Calculated properties

Task: estimate the r2SCAN+rVV10 result for the (100) facet of LaVNiP2 (I-4m2) (3.8 Å film).
Answer: ionisation energy 4.0 eV

Q: What does r2SCAN+rVV10 give for the (001) facet of Ta2MoO6 (P42/mnm) (4.3 Å film)?
A: The calculated E_gap is 0.0 eV.

Task: estimate the r²SCAN result for Ag substituting for Pd (next to 8 Pd, 2 Pt and 2 Rh) in RhPtPd6 (P4/mmm) (1 in 24).
Answer: near-Fermi-level density of states (DOS, window half-width ≈ 0.4 eV) 1.553 states/eV per atom

Experimentally, undoped Sr3Ti2O7 (layered perovskite, I4/mmm) has a band gap of 3.2 eV.
Q: What does r²SCAN give for Na substituting for Sr (NaSr) (12-fold site) in n = 2 Ruddlesden–Popper Sr3Ti2O7 (1 in 6)?
A: The calculated widest gap in the density of states around E_F is 2.272 eV and the calculated E_LUMO − E_HOMO is 0.000 eV.

Task: estimate the r²SCAN result for the (11-20) facet of ordered In0.25Al0.75P0.25As0.75 (P3m1) (4.0 Å film).
Answer: ionisation energy 5.9 eV

Task: estimate the PBEsol+D3(BJ) result for the (11-20) facet of ordered MgSe0.5Te0.5 (P3m1) (13.2 Å film).
Answer: calculated direct gap E_g,dir 2.276 eV

Task: estimate the r²SCAN result for Na substituting for Ge (NaGe) (site 1 of 3) in triclinic CaGe2O5 (1 in 8).
Answer: calculated E_LUMO − E_HOMO 0.827 eV

Q: What does PBEsol+D3(BJ)-ATM give for a slab model of the (10-10) surface of Sr6RhSb2 (about 8 Å thick (on the ordered crystal's own axes), with Ba for the outermost Sr)?
A: The WF is 2.3 eV.

Task: estimate the r²SCAN result for ordered Mg0.125Zn0.875S0.125Se0.875 (Cm).
Answer: a-axis length 11.32 angstrom, b-axis lattice constant 8.008 angstrom, lattice constant c 9.813 angstrom and angle β between the conventional lattice vectors a and c 125.2 °

Q: What does rev-vdW-DF2 give for a free-standing 2D crystal of Ga6Te4SeS (Cm) (2 layers) (remark: doubtful)?
A: The CBM depth below vacuum is 4.0 eV.

Q: What does HISS give for a (110) film of Cs2LiFeCl6 (about 14 Å thick) (remark: not the ground state)?
A: The calculated E_gap is 3.4 eV.

Q: What does r²SCAN give for Ti2CoCu3Al2 (Pm)?
A: The E_form is -0.2 eV atom⁻¹.

Task: estimate the GGA-PBEsol result for an erbium dopant on an indium site in delafossite InCuO2 (R-3m, No. 166) (1/7 substitution) (remark: doubtful: the run may have ended in a false, metastable or unconverged electronic or spin state).
Answer: energy of substitution -4.0 eV

Task: estimate the GGA-PBEsol result for the (010) surface of U2SbAsSe2 (P21/m) (8.0 Å film).
Answer: near-Fermi-level density of states (DOS, window half-width ≈ 0.2 eV) 2.388 states/eV per atom, spin polarization around the Fermi energy 81.27 % and max. atomic spin moment m_s 2.094 μ_B

Task: estimate the GGA-PBEsol result for a neutral H interstitial in Y2PbTe4 (P-1) (35-atom cell).
Answer: largest host-atom relaxation distance 0.185 angstrom

Q: What does r²SCAN give for V8Al (I4/mmm)?
A: The a-axis length is 8.959 angstrom, the lattice constant c is 3.042 angstrom, the mass per unit volume is 5.910 g/cm^3, the nearest-neighbor distance averaged over all atoms is 2.545 angstrom and the shortest nearest-neighbor distance is 2.481 angstrom.

Q: What does HSE give for the (110) facet of Li2PtAl (F-43m) (8.5 Å film) (remark: doubtful: it includes the strain energy of another functional's geometry)?
A: The surface formation energy is 1.1 J m-2.

Task: estimate the AM05 result for a neutral Au-site vacancy (VAu) (site 2 of 3) in Au6Si (P4/mmm) (28-atom cell, Si-rich) (remark: doubtful: it includes the strain energy of another functional's geometry).
Answer: E_f 1.1 eV

Q: What does HSE give for neutral Sb on the Te site (SbTe) (site 8 of 9) in a sheet of Sc2Bi2Sb2Te9 (30-atom cell)?
A: The calculated widest gap in the density of states around E_F is 1.254 eV and the calculated E_LUMO − E_HOMO is 0.000 eV.

Q: What does BEEF-vdW give for a (100) film of WAgCu (about 11 Å thick, with Au for the outermost Ag)?
A: The near-Fermi-level density of states (DOS, window half-width ≈ 0.2 eV) is 0.624 states/eV per atom.

Q: What does DFT-LDA give for a slab model of the (001) surface of Nb2Ru (about 10 Å thick)?
A: The WF is 4.3 eV.

Task: estimate the DFT-LDA result for Ni2AuSn2Sb2 (R-3m).
Answer: E_form -0.1 eV atom⁻¹

Task: estimate the mBEEF result for In5N2PAs2 (Imm2).
Answer: near-Fermi-level density of states (DOS, window half-width ≈ 0.2 eV) 0.024 states/eV per atom

Task: estimate the r²SCAN result for a slab model of the (101) surface of EuRu2As2 (about 8 Å thick, with P for the outermost As).
Answer: near-Fermi-level density of states (DOS, window half-width ≈ 0.2 eV) 0.971 states/eV per atom, spin polarization around the Fermi energy 44.79 % and max. atomic spin moment m_s 6.496 μ_B